Task: estimate the LAK result for a Ti vacancy in a stack of orthorhombic Hf0.5Zr0.5O2 between TiN(111) electrodes with 5.6 more O per nm² (site in the electrode's interface layer (interface 1), CN(N) = 3, CN(O) = 3, 6.3×10¹³ cm⁻²) (remark: one site in one model; not checked against measurements).
Answer: formation energy at the electrode's Fermi level (against hcp Ti) 0.62 eV

Q: What does DFT (r2SCAN) give for O interstitial in a stack of monoclinic HfO2(010) between two TiN(001) electrodes (monoclinic HfO2 side of interface 1, 9.4 Å from the outer electrode plane, sheet density 9.4×10¹³ cm⁻²) (remark: one site in one model; the defect moves or rebonds away from this site; includes a wider rearrangement of the stack; a lone defect's would differ; only one void was searched; not checked against measurements)?
A: The formation energy at the metal gate Fermi level, chemical potential from O2 molecules is -5.11 eV.

Q: What does hybrid DFT (HSE06) give for oxygen interstitial in an amorphous HfO2 capacitor stack with W(110) electrodes (interface 1, 1.2 Å from the electrode's surface plane, 8.8×10¹³ /cm²) (remark: one site in one model; includes a wider rearrangement of the stack; not checked against measurements)?
A: The formation energy at the metal gate Fermi level, chemical potential from O2 molecules is -4.37 eV.

Q: What does hybrid DFT (HSE06) give for an O vacancy in a stack of amorphous Al2O3 between Mo(110) electrodes (5.4 Å from the electrode's outer plane at interface 1, in the amorphous Al2O3, at a site bonded to 2 Al, 8.9×10¹³ per cm²) (remark: one site in one model; includes a wider rearrangement of the stack; not checked against measurements)?
A: The formation energy at the metal gate Fermi level, chemical potential from O2 molecules is 4.44 eV, the scavenging energy for moving this site's O to an interstitial site inside the electrode (negative = favourable) is 4.03 eV and the energy to move O from this site to the nearer interface (negative if favorable) is 0.28 eV.

Task: estimate the LAK result for interstitial O in a stack of orthorhombic Hf0.5Zr0.5O2 between W(001) electrodes (1.9 Å from the electrode's outer plane at interface 1, 7.5×10¹³ per cm²) (remark: one site in one model; far spins add noise; not checked against measurements).
Answer: formation energy at the metal gate Fermi level, chemical potential from O2 molecules -4.76 eV

Q: What does hybrid DFT (HSE06) give for Mo on Hf's site in a stack of monoclinic HfO2(010) between Mo(110) electrodes with 5.6 more O per nm² (10.5 Å from the electrode's outer plane at interface 2, in the monoclinic HfO2, at a site bonded to 7 O, 9.4×10¹³ per cm²) (remark: one site in one model; a hybrid's energy for a metal is a doubtful reference; not checked against measurements)?
A: The formation energy at the electrode's Fermi level (against bcc Mo and hcp Hf) is 5.67 eV.

Q: What does LAK give for F on O's site in a stack of monoclinic ZrO2(010) between TiN(001) electrodes with 5.5 more O per nm² (interface 1, m-ZrO2 side, 10.0 Å from the electrode's surface plane, site bonded to 3 Zr, 9.2×10¹³ /cm²) (remark: one site in one model; not checked against measurements)?
A: The formation energy at the Fermi energy of the electrode, using F2 and O2 molecules as chemical potential references is -0.30 eV.

Q: What does DFT (r2SCAN) give for the Cl_O substitutional defect in the TaN(001)/m-HfO2(001)/TaN(001) heterostructure (2.2 Å from the outermost atomic plane of the electrode at interface 1, coordinated by 2 Hf and 1 Ta, 7.5×10¹³ cm⁻²) (remark: one site in one model; not checked against measurements)?
A: The formation energy at the Fermi energy of the electrode, using Cl2 and O2 molecules as chemical potential references is 4.65 eV.

Task: estimate the LAK result for Al on Hf's site in a stack of monoclinic HfO2(010) between Pt(111) electrodes (10.5 Å from the electrode's outer plane at interface 2, in the monoclinic HfO2, at a site bonded to 7 O, 9.4×10¹³ per cm²) (remark: one site in one model; run without spin; not checked against measurements).
Answer: formation energy at the Fermi level of the electrode, with fcc Al and hcp Hf as reservoirs 3.23 eV

Task: estimate the DFT (r2SCAN) result for the Ti_Hf substitutional defect in the Ti3AlC(001)/m-HfO2(001)/Ti3AlC(001) heterostructure (interface 1, 3.0 Å from the electrode's outermost plane, site with 6 O neighbours, 7.5×10¹³ per cm²) (remark: one site in one model; not checked against measurements).
Answer: formation energy at the electrode's Fermi level (against hcp Ti and hcp Hf) 0.83 eV

Task: estimate the hybrid DFT (HSE06) result for an O vacancy in a stack of amorphous HfO2 and amorphous SiO2 between TiN(001) electrodes with 1.7 more O per nm² (9.0 Å from the electrode's outer plane at interface 2 (with the amorphous SiO2) and 1.8 Å from the boundary between the oxides, in the amorphous SiO2, at a site bonded to 2 Si, 8.6×10¹³ per cm²) (remark: one site in one model; only metastable here; not checked against measurements).
Answer: formation energy at the metal gate Fermi level, chemical potential from O2 molecules 5.64 eV, scavenging energy for moving this site's O to an interstitial site inside the electrode (negative = favourable) 7.28 eV, E_scav(O), this site → pre-existing V_N in the electrode (negative = exothermic) 1.66 eV and energy to move O from this site to the nearer interface (negative if favorable) 3.24 eV

Task: estimate the LAK result for interstitial F in a stack of amorphous SiO2 between Ru(0001) electrodes with 1.1 more O per nm² (1.7 Å from the electrode's outer plane at interface 1, 10.5×10¹³ per cm²) (remark: one site in one model; not checked against measurements).
Answer: formation energy at the metal gate Fermi level, chemical potential from F2 molecules -3.42 eV

Task: estimate the LAK result for the O vacancy in TiN(001)/a-Al2O3/TiN(001) (in amorphous Al2O3, 3.5 Å from the outermost electrode layer at interface 2, site with 3 Al nearest neighbours, areal density 8.6×10¹³ cm⁻²) (remark: one site in one model; not checked against measurements).
Answer: formation energy at the metal gate Fermi level, chemical potential from O2 molecules 6.37 eV, E_scav of this O onto an interior N site of the electrode, that N pushed towards or into the interface (negative = favourable) 6.94 eV, E_scav(O), this site → pre-existing V_N in the electrode (negative = exothermic) 1.87 eV and energy to move O from this site to the nearer interface (negative if favorable) 1.69 eV

Task: estimate the DFT (PBEsol) result for interstitial Cl in the stack Mo(110)/amorphous SiO2/Mo(110), with 1.8 additional O/nm² (interface 1, 1.9 Å from the electrode's surface plane, 8.9×10¹³ /cm²) (remark: one site in one model; not checked against measurements).
Answer: formation energy at the metal gate Fermi level, chemical potential from Cl2 molecules -2.83 eV

Task: estimate the LAK result for a Ru vacancy in a stack of amorphous HfO2 between Ru(0001) electrodes (site in the electrode's interface layer (interface 1), CN(Hf) = 1, CN(Ru) = 9, 10.5×10¹³ cm⁻²) (remark: one site in one model; not checked against measurements).
Answer: formation energy at the electrode's Fermi level (against hcp Ru) 1.25 eV